First-principles data

compound	case	theory	remark	quadrupole coupling constant C_Q(²⁷Al) [MHz]	spin density integrated over the atom's Voronoi cell [electrons]
aluminum nitride (AlN)	H at an interstitial site paired with a substitutional C impurity at the N site, charge -1, spin 1/2, about Cs symmetry, nucleus: Al with 4 N at 1.85 to 1.90 Å, 4.06 Å from the atom with the most spin, mean of 2 alike	PBEsol on HSE06 geometries	this charge is never the stable one	-2.83	0.006